DFT results

NaLiTe [Pnma] | DD-r²SCANH with spin-orbit coupling | DD-r²SCANH E_g(min. direct) − E_g(fundamental) 0.00 eV
monoclinic CuBeGaSeS2 [Cc] | DD-r²SCANH with spin-orbit coupling | DD-r²SCANH E_g(min. direct) − E_g(fundamental) 0.05 eV
trigonal Li2CaO2 [P-3m1] | DD-r²SCANH | DD-r²SCANH E_g(min. direct) − E_g(fundamental) 0.23 eV
tetragonal InGeAsO6 [P42nm] | DD-r²SCANH with spin-orbit coupling | DD-r²SCANH E_g(min. direct) − E_g(fundamental) 0.00 eV